Calculated properties

Task: estimate the r2SCAN ΔSCF on r2SCAN+rVV10 geometries result for a surface In atom (bonded to 6 O; 3.7 Å below the adsorbate-free surface's top heavy atom) beside reacted InEt3 (split into C4H10In (on O) and C2H5 (on In)) on bare a-InGaZnO4 (adsorption density 0.86 nm⁻²) (remark: its lab check passed, but had no case like this; one small patch, and a learned potential made the glass; its calibration, in a metal, may not carry over; other products may be lower).
Answer: indium 3d5/2 ionisation energy referred to the adsorbate-free surface's vacuum level after calibration against a single measured line 450.48 eV